Simulation summary

compound  space group  case  experiment  functional  remark  result
ZrS  I4₁md  Sn_Zr, substitution level 1/18  undoped ZrS (NaCl type, Fm-3m): band gap 0 eV (a metal, no gap)  B1WC  -  calculated widest band gap in the vicinity of the Fermi level 0.378 eV; calculated E_gap (HOMO-LUMO) 0.378 eV
IrBiO₄  P1̄  V_Bi×, 36-atom supercell  -  HSE06  -  density of states within about 0.4 eV of the Fermi energy 0.384 states/eV per atom
Ca₃STe₂(112̄0) surface  P3̄m1  6.4 Å slab  -  HSE06  -  surface formation energy 0.72 J/m^2
HfAu₅  Cmmm  -  -  PBEsol  without LO-TO splitting  highest optical phonon frequency at Γ 141 cm^-1